Crystal	System	Functional	Remark	Result
wurtzite AlN doped with 50% Sc on the cation sites	Al24Sc24N48 SQS (one configuration), (0001) film strained biaxially by 0%, homogeneous +P to -P or reverse switching through the layered hexagonal structure	r²SCAN+rVV10	-	Ps along c (ΔP/2) 80.2 μC/cm²; anion switching displacement relative to the cations (mean) 0.759 Å; average dynamical charge per anion along the switching path -3.15 e
hexagonal wurtzite GaN containing scandium on 33.3% of cation sites, arranged as whole columns along [0001]	stress-free Ga32Sc16N48 supercell, coherent polarization reversal via the layered hexagonal structure	LDA	the same calculation in r2SCAN+rVV10 missed its lab check; real films switch at far lower fields	Ec,int from the path's maximum slope, forward direction 21.3 MV/cm; intrinsic coercive field for backward switching, from the steepest slope of the energy path 21.4 MV/cm
amorphous Si3N4 with 4.3×10¹⁴ cm⁻² NH2 and 4.3×10¹⁴ cm⁻² NH	tricarbonyl(1,3-cyclohexadiene)ruthenium adsorbed on a full inhibitor layer of acetic acid (bound by AcOH + NH2* → C2H3O2* + NH3; 4.3 per nm²), less one molecule per cell,, A = 1.16 nm² per cell	transition-state theory on ωB97M-V//r²SCAN+rVV10	not checked against measurements; one patch of a glass that a learned potential made; the slab has a lower form; with estimated vibrations	molecular desorption activation energy from the local Arrhenius slope at 250 °C 0.78 eV; log10 of the first-order rate constant for molecular desorption in s⁻¹ at 150 °C 8.7; log10 of the first-order rate constant for molecular desorption in s⁻¹ at 250 °C 10.5; log10 of the first-order rate constant for molecular desorption in s⁻¹ at 350 °C 11.7
gas-phase WF2⁺ production via e⁻ + WF2(NH2) → WF2⁺ + NH2 + 2e⁻	-	CCSD(T)//ωB97X-D3(BJ)	not checked against measurements; a ground state's spin is unsure	reaction threshold energy from thermochemistry at 0 K 12.33 eV
intermediate in the aqueous oxidation of the Si-Si bond of Si(SiH3)(CH3)(OH)-SiH3 (a cluster model of silicon with carbon) by HO2⁻	3 further explicit waters, etchant at 1 mol/L, multistep oxidation; at this point: adduct	B3LYP-D4/C-PCM	-	d(Si–Si) for the bond to the leaving group 2.392 Å
atomic N adsorbed on amorphous SiO2 with 4.1 Si-CH3 per nm²	coverage 0.69 per nm², reacted: CH3N (with CH3 from the surface, on Si)	RPBE-D3//r²SCAN+rVV10	not checked against measurements; one small patch, and a learned potential made the glass; other products may be lower	adsorption energy of the reacted state relative to the gas-phase molecule (negative if exothermic) -3.64 eV
Pca2_1 ZrO2:(Gd,Si) with 12.5% Gd and 6.25% Si on the cation sublattice and 3.12% charge-compensating V_O on the O sublattice	mechanically free, single Zr26Gd4Si2O62 SQS, monodomain, long axis as 1, polarization as 3, sign of P taken from the fluorite reference	r²SCAN+rVV10	not checked against measurements; the polar phase is strongly distorted; functionals disagree widely	piezoelectric stress constant e33 -0.50 C m⁻²
H_i defect in amorphous In-Ga oxide, cation ratio In:Ga = 1:1	realization no. 5 of the 180-atom cell, electron chemical potential at the CBM, atomic reference ½H2	r2SCAN	a learned potential made the glass; not checked against measurements	formation energy of the energetically most favourable site, charge +1 -1.26 eV; E_form at the most stable site (q = -1, hydride only for q = -1) 1.03 eV
a-InGaZnO4 obtained at a quenching rate of 3 K ps⁻¹	O atom (neighbours Ga at 1.82 Å (which has 3 O), In at 2.13 Å (5 O), In at 2.19 Å (6 O); 2.79 Å from the defect) at an O vacancy (charge +1; the missing O was bonded to 1 In and 2 Ga; nearest metals Ga at 1.8 Å, Ga at 2.0 Å, In at 2.5 Å, In at 3.2 Å and Ga at 3.7 Å)	HSE06 on r²SCAN geometries	a learned potential made the glass; this form is never the stable one in HSE06	integrated s spin density within the atom's PAW sphere 0.003 electrons; p-orbital spin population in the atom's PAW sphere 0.082 electrons
gas-phase dissociative electron attachment e⁻ + Me-amd → CH3NCNCH3⁻ + CH3	parent molecule: the neutral radical of the N,N'-dimethylacetamidinato ligand	ωB97M-V//ωB97X-D3(BJ)	not checked against measurements	reaction threshold energy from thermochemistry at 0 K 1.75 eV
wurtzite AlN doped with 16.7% In on the cation sites	(0001) film, +3% biaxial strain, one Al40In8N48 SQS	r2SCAN	not checked against measurements	ε11^S (static, ⊥ c) 9.12; ε33^S (static) 10.47
the gas-phase dissociative electron attachment e⁻ + TaCl3Br2 → TaCl3Br⁻ + Br	-	B2GP-PLYP-D3(BJ)//ωB97X-D3(BJ)	not checked against measurements; a ground state's spin is unsure	reaction threshold energy from thermochemistry at 0 K 1.29 eV
amorphous HfO2 surface with an OH density of 6.7 nm⁻²	reaction [C4H10N]* + HfCl4 → Cl* + [C4H10N]HfCl3 at a full inhibitor layer of butylamine (bound by BuNH2 + OH* → C4H10N* + H2O; 4.2 per nm²), less one molecule per cell,, 10 Pa gas pressure, 1.19 nm² cell	transition-state theory on optB88-vdW//r²SCAN+rVV10	not checked against measurements; from a constrained structure, not a true saddle; one patch of a glass that a learned potential made; the constraint may raise the top; the products lie above the transition state; with estimated vibrations	log10(k/s⁻¹) from the adsorbed state at 250 °C 4.0
clean (100)-oriented TiN surface	surface Ti atom (bonded to 5 N, and to O of the adsorbate; 0.1 Å above the adsorbate-free surface's top heavy atom; one of 2 alike) beside intact adsorbed O2, adsorbate coverage of 0.86 per nm²	RPBE ΔSCF on r²SCAN+rVV10 geometries	its lab check passed, but had no case like this; its calibration, in a metal, may not carry over	Ti 2p3/2 binding energy (referenced to the Fermi level, calibrated to one measured line) 455.23 eV
hydrogen-terminated silicon (111) with one Si-H bond per top-layer atom	etch step (*Si)3Si• + F2(g) → (*Si)3SiF + F(g) (the dangling bond taking F from F2), simulation cell of 1.15 nm²	r²SCAN+rVV10	other bonds change too	ZPE correction to the reaction energy (separated reactants → separated products) 0.01 eV
neodymium-doped HfO2 in the polar Pca2_1 phase, Nd on 6.25% of cation sites with compensating V_O on 1.56% of O sites	stress-free, one Hf30Nd2O63 SQS, homogeneous ferroelectric reversal, oxygen shifting across the cation planes via the Pbcm phase	PBEsol	the same calculation in r2SCAN+rVV10 missed its lab check; real films switch at far lower fields	Ec,int from the path's maximum slope, forward direction 18.1 MV/cm; intrinsic coercive field for backward switching, from the steepest slope of the energy path 18.1 MV/cm
FeSi-type RuSi	O dopant on a Si site (O_Si)	r2SCAN	-	QTAIM charge of the O atom with the defect in the 0 charge state -0.87 e
cyclo[C(CHCH2)CHCHCHCH](ads) on CoAl(110), Al/Co-terminated	-	rev-vdW-DF2	-	total net Bader charge summed over the adsorbate atoms -1.16 e; ΔΦ upon adsorption (1 adsorbate per 0.91 nm²) -0.85 eV; ω_max of the adsorbate (harmonic) 3065 cm⁻¹
tetragonal polymorph of ZrO2 (P42/nmc) with 6.25% of its cation sites taken by Ga and 6.25% by V	unstressed, disorder represented by a single Zr28Ga2V2O64 quasirandom cell	LDA	the same calculation in r2SCAN+rVV10 missed its lab check; the tetragonal cell is distorted, and is tetragonal only on average	average low-frequency dielectric constant at constant strain 32.9; smallest principal component of the clamped static dielectric tensor 20.4; second-largest principal static permittivity at constant strain 35.9; highest principal static k value at fixed strain 42.3
IrF6 adsorbed on Ir(111) precovered with 5.8 NH per nm²	1.03 nm² cell	rev-vdW-DF2	the layer rearranges into a higher form than its reference, and a lower one may exist	total net Bader charge summed over the adsorbate atoms -1.46 e; work-function difference between the surface with and without the adsorbate 2.66 eV; ω_max of the adsorbate (harmonic) 599 cm⁻¹
the gas-phase reaction ZnCl(NEtMe) → ZnCl + NEtMe	-	a collision-limit estimate on ωB97M-V//PBE0-D3(BJ)	not checked against measurements	upper limit of log10 k∞ (k∞ in s⁻¹) at 200 °C -12.5; upper limit of log10 k∞ (k∞ in s⁻¹) at 300 °C -7.0; upper limit of log10 k∞ (k∞ in s⁻¹) at 400 °C -3.2
the gas-phase reaction In(NMe2) → InH + MeN=CH2	-	transition-state theory on ωB97M-V//PBE0-D3(BJ)	not checked against measurements; the saddle lies below the separated products	decadic logarithm of k∞ in s⁻¹ at a temperature of 200 °C -1.2; decadic logarithm of k∞ in s⁻¹ at a temperature of 300 °C 1.5; decadic logarithm of k∞ in s⁻¹ at a temperature of 400 °C 3.3
gaseous TaBr5	name: tantalum pentabromide	binary-encounter-Bethe (BEB) theory on Hartree-Fock orbitals with an ωB97M-V threshold	not checked against measurements; Hartree-Fock's electronic state may differ from DFT's	Maxwellian electron-impact ionization rate coefficient at Te = 2 eV 5.8e-16 m³/s; Maxwellian electron-impact ionization rate coefficient at Te = 3 eV 5.2e-15 m³/s; Maxwellian electron-impact ionization rate coefficient at Te = 5 eV 3.5e-14 m³/s; Maxwellian electron-impact ionization rate coefficient at Te = 10 eV 1.7e-13 m³/s
an isolated pair of neutral C and Cs atoms	lowest electronic state found, the interaction energy over the bare nuclei's repulsion	scalar-relativistic r²SCAN	not checked against measurements	screening function of the repulsive pair potential at 0.45 Å 0.0895; screening function of the repulsive pair potential at 0.5 Å 0.0743; screening function of the repulsive pair potential at 0.6 Å 0.0515; screening function of the repulsive pair potential at 0.7 Å 0.0367; screening function of the repulsive pair potential at 0.8 Å 0.0270; screening function of the repulsive pair potential at 0.9 Å 0.0201